Crystal & Space group & Case & Functional & Isotropic HFCC for ¹³C [MHz] & Anisotropic ¹³C HFC A_aniso (A∥ = A_iso + 2A_aniso) [MHz] & Atomic spin population (Voronoi partitioning) [electrons] & PAW-sphere s spin population of the atom [electrons] & p-projected spin magnetization within the atom's PAW sphere [electrons] \\
\hline
4H-SiC & P63mc & vacancy–Ti defect pair (Va(C)–Ti(Si)), 4H polytype, charge -1, spin 1/2, on the hexagonal site of C and the quasi-cubic site of Si, about Cs symmetry, nucleus: C with 4 Si at 1.86 to 1.89 Å, 3.61 Å from the atom with the most spin, mean of 2 alike & hybrid DFT (HSE06) & 6.01 & 1.74 & 0.014 & 0.001 & 0.007 \\